Computed values

Hg0.0625Zn0.9375S0.3125Se0.6875–Zn0.875Hg0.125Se heterointerface, strained to GaAs (001) / HSE06 + spin-orbit coupling / E_c(Zn0.875Hg0.125Se) - E_c(Hg0.0625Zn0.9375S0.3125Se0.6875) -0.171 eV / E_v(Hg0.0625Zn0.9375S0.3125Se0.6875) - E_v(Zn0.875Hg0.125Se) -0.208 eV / theoretical E_g(Hg0.0625Zn0.9375S0.3125Se0.6875) 2.227 eV / theoretical E_g(Zn0.875Hg0.125Se) 1.847 eV
C49 zirconium disilicide (010)/cubic barium fluoride (111) stack / r²SCAN+rVV10 (remark: this method failed a lab check: work of separation) / work of interfacial separation 0.97 J/m2
hexagonal SrIn2P2(0001)/cubic rubidium selenide (111) heterostructure / r²SCAN+rVV10 with HSE06 band edges / E_v(SrIn2P2) - E_v(Rb2Se) 2.01 eV / E_c(SrIn2P2) - E_c(Rb2Se) 0.38 eV
Ni(111) on TiSi2(111) (C54 structure) / r²SCAN+rVV10 (remark: this method failed its lab check) / work of separation (WoS) 3.59 J/m2 / interfacial work of adhesion (bounded above by 2γ of the metal) 3.59 J/m2 / equilibrium wetting angle θ_eq 63 degrees
NaCl-type ThGe(100)/A15 Nb3Te(100) stack / r²SCAN+rVV10 / work of interfacial separation 2.46 J/m2 / shortest interatomic distance across the interface 2.48 Å / contact potential difference (CPD) 0.05 eV
crystalline Pt3Sc gate electrode on alumina / DFT (r2SCAN) (remark: a learned potential made the glass; this method failed its lab check) / metal gate effective work function 4.882 eV
TaNi3 on β-Ga2O3(100) / r²SCAN with HSE06 band edges (remark: this method failed its lab check) / n-SBH 0.41 eV / p-SBH 3.77 eV
bilayer with MoSi2N4 on top of MoSSe / r²SCAN+rVV10 / binding energy per unit area 18.95 meV/Å^2 / vdW gap width 3.376 Å / interface dipole Δ -0.151 eV
ScPt on H-terminated diamond(001) / r²SCAN with HSE06 band edges (remark: this method failed its lab check) / n-SBH 4.91 eV / p-SBH 0.39 eV
cubic gallium phosphide (110)/hexagonal molybdenum disulfide (0001) heterostructure / r²SCAN+rVV10 with HSE06 band edges / E_v(GaP) - E_v(MoS2) -0.14 eV / E_c(GaP) - E_c(MoS2) 0.62 eV
interface between lead(111) and molybdenum mononitride (10−10) / r²SCAN+rVV10 / work of separation (WoS) 0.96 J/m2 / interfacial work of adhesion (bounded above by 2γ of the metal) 0.93 J/m2 / equilibrium wetting angle θ_eq 0 degrees / interfacial spacing d 2.31 Å
orthorhombic Ir2Si(001) contact to tetragonal silver gallium sulfide (110) / r²SCAN+rVV10 with HSE06 band edges (remark: this method failed a lab check: a barrier's change between two metals on one substrate) / n-SBH 0.91 eV / p-SBH 1.36 eV
crystalline HfAlC2 gate electrode on zirconia, with 2 interfacial O atoms per nm² / r²SCAN with HSE06 band edges (remark: a learned potential made the glass; doubtful) / p-SBH 4.367 eV
Si0.125Ge0.875/Si on Si0.5Ge0.5(001) / HSE06 + spin-orbit coupling / E_c(Si) - E_c(Si0.125Ge0.875) -0.641 eV / E_v(Si0.125Ge0.875) - E_v(Si) 0.657 eV / theoretical E_g(Si0.125Ge0.875) 0.777 eV / theoretical E_g(Si) 0.793 eV
Fd-3m LuIr2(111) on Pnma GeSe(100) / r²SCAN+rVV10 / shortest interatomic distance across the interface 2.34 Å / interface dipole Δ 0.19 eV
P63/mmc Nb4AlC3(0001) on P4/nmm InBi(102) / r²SCAN+rVV10 / work of interfacial separation 2.72 J/m2 / shortest interatomic distance across the interface 2.90 Å / contact potential difference (CPD) 0.37 eV